First-principles data

formula  space group  case  method  remark  workfunction [eV]
Ru2PtNi(0 1 0)  No. 8  6.6 Å film  r2SCAN meta-GGA  -  4.67
Mg2Sn(10-10)  No. 189  9.7 Å film  AM05  -  3.48
Zn2AsBr  -  Se-for-As substitution in a sheet, 1 in 9  DFT-LDA  doubtful  3.47
NaYAgIn  -  (110)-cut slab, about 8 Å thick  GGA-PBEsol  -  3.43
PdSn  -  (010) film, about 8 Å thick  DFT-LDA  -  4.64
V2ZnAl(1 1 0)  No. 123  9.1 Å film  GGA-PBE  -  3.67
Nb2Mo3(1 0 0)  No. 12  13.0 Å film  r2SCAN meta-GGA  -  4.00
WAs(1 1 0)  No. 109  4.7 Å film  DFT-LDA  -  4.93
TiNiGe2  Pmn21  (100) surface, 3.9 Å film  GGA-PBE  -  4.43
CaPd2As2  I4/mmm  (100) surface, 6.4 Å film  vdW-DF  -  3.91
Li2Mo6P3Cl3  No. 6  ultrathin sheet, 2 layers  DFT-LDA  doubtful  4.51
AuGa2  -  (111)-cut slab, about 7 Å thick  r2SCAN meta-GGA  -  4.21
Pt2InAs  Pmn21  (100) surface, 3.7 Å film  GGA-PBEsol  -  4.39
TiTaAlC  P-3m1  (10-10) surface, 8.0 Å film  GGA-PBE  -  4.04
Li4RhH4  I4/m  (001) surface, 8.0 Å film  r2SCAN meta-GGA  -  3.01
PdNi2  P-3m1  (11-20) surface, 3.9 Å film  GGA-PBEsol  -  4.72